Simulation summary

DFT (PBEsol) run on BaO6Ti2Zr [R32], under an applied pressure of 6 GPa finished: lattice constant a = 5.514 Å, lattice constant c = 13.17 Å, density = 6.039 g/cm³, mean distance to the nearest neighbour = 2.032 Å, mean distance from the Zr site to its 3 nearest neighbours = 2.057 Å
DFT (PBEsol) run on Nd2O6TiZn [P4/mmm], under an applied pressure of 5 GPa finished: lattice constant a = 3.814 Å, lattice constant c = 7.797 Å, density = 7.286 g/cm³, mean distance to the nearest neighbour = 2.041 Å, shortest distance from Zn to its first shell of neighbours = 1.907 Å, longest distance from Zn to its first shell of neighbours = 2.014 Å
DFT (PBE) run on Al7PAs6 [R3m], +1.2% uniaxial strain along [0001] finished: lattice constant a = 4.019 Å, lattice constant c = 69.87 Å, density = 3.412 g/cm³, mean distance to the nearest neighbour = 2.462 Å, shortest distance from As to its first shell of neighbours = 2.474 Å, longest distance from As to its first shell of neighbours = 2.497 Å
PBE+D3(BJ) run on NbO4W [P-6m2], (0001)-plane biaxial strain: +0.5% finished: lattice constant a = 2.906 Å, lattice constant c = 9.837 Å, density = 7.865 g/cm³, mean distance to the nearest neighbour = 2.063 Å, shortest distance from W to its first shell of neighbours = 2.067 Å, longest distance from W to its first shell of neighbours = 2.067 Å
DFT (r2SCAN) run on HfMo2N4W [P3m1], under an applied pressure of 5 GPa finished: lattice constant a = 2.877 Å, lattice constant c = 11.48 Å, density = 12.32 g/cm³, mean distance to the nearest neighbour = 2.181 Å, shortest distance from W to its first shell of neighbours = 2.175 Å, longest distance from W to its first shell of neighbours = 2.183 Å
DFT (PBE) run on Ti2NCl [P-6m2] finished: lattice constant a = 2.994 Å, lattice constant c = 6.449 Å, density = 4.815 g/cm³, mean distance to the nearest neighbour = 2.271 Å
DFT (PBEsol) run on MoN2Zr [R-3m], (0001)-plane biaxial strain: -0.75% finished: lattice constant a = 3.140 Å, lattice constant c = 15.04 Å, density = 8.346 g/cm³, mean distance to the nearest neighbour = 2.197 Å, shortest distance from Mo to its first shell of neighbours = 2.190 Å, longest distance from Mo to its first shell of neighbours = 2.190 Å
DFT (PBEsol) run on TiNb5W2C4 [Pm], +0.8% uniaxial strain along [001] finished: lattice constant a = 4.836 Å, lattice constant b = 3.049 Å, lattice constant c = 10.77 Å, density = 9.709 g/cm³, mean distance to the nearest neighbour = 2.136 Å, shortest distance from Nb to its first shell of neighbours = 2.152 Å
rev-vdW-DF2 run on HgI2NP [Amm2] finished: lattice constant a = 4.017 Å, lattice constant c = 7.122 Å, density = 5.197 g/cm³, mean distance to the nearest neighbour = 2.245 Å
DFT (PBE) run on CoFeNiPt [Pmmm] finished: lattice constant a = 3.637 Å, lattice constant b = 3.654 Å, lattice constant c = 3.742 Å, density = 12.30 g/cm³, mean distance to the nearest neighbour = 2.578 Å, shortest distance from Co to its first shell of neighbours = 2.578 Å
DFT (PBE) run on AlGa3In2N6 [Cm], (100)-plane biaxial strain: +1.2% finished: lattice constant a = 12.20 Å, lattice constant b = 3.349 Å, lattice constant c = 7.960 Å, density = 5.824 g/cm³, mean distance to the nearest neighbour = 1.987 Å, shortest distance from N to its first shell of neighbours = 1.938 Å
DFT (PBE) run on FeKTe2 [C2/c], (010)-plane biaxial strain: -1.5% finished: lattice constant a = 7.684 Å, lattice constant b = 12.84 Å, lattice constant c = 5.843 Å, density = 4.382 g/cm³, mean distance to the nearest neighbour = 2.789 Å, shortest distance from Fe to its first shell of neighbours = 2.533 Å